DFT results

Task: estimate the HISS+SOC result for ordered ZnS0.25Te0.75 [Amm2, #38].
Answer: volume 26.1 Å³/atom

Task: estimate the LDA result for Sc3Pd2Cu [P4/mmm, #123].
Answer: formation energy -0.70 eV/atom

Task: estimate the mBEEF result for TaNi [P4/nmm, #129] ((001) plane strained biaxially by +0.75%).
Answer: theoretical band gap 0.00 eV

Task: estimate the GFN1-xTB (tight binding) result for ordered BeTe0.75Se0.25 [Amm2, #38] ((010) plane strained biaxially by +2%).
Answer: volume 22.0 Å³/atom

Task: estimate the vdW-DF-cx result for K2NaH2F [Cmcm, #63].
Answer: energy of mixing from K3H2F and Na3H2F in the I4/mmm structure 23.69 meV/atom

Task: estimate the r2SCAN result for LaYMo2N6 [Amm2, #38] ((010) plane strained biaxially by -2.25%).
Answer: lattice constant a 6.023 Å, lattice constant b 3.550 Å, lattice constant c 13.10 Å, density 5.973 g/cm³, mean distance to the nearest neighbour 1.955 Å and shortest distance from Y to its first shell of neighbours 2.408 Å

Task: estimate the PBEsol+D3 result for ordered Mg0.5Hg0.5Te [P-4m2, #115] (remark: doubtful: it includes the strain energy of another functional's geometry).
Answer: energy of mixing from HgTe and MgTe in the F-43m structure 14.60 meV/atom

Task: estimate the EAM (force field) result for PtNi5 [P2/m].
Answer: volume 11.2 Å³/atom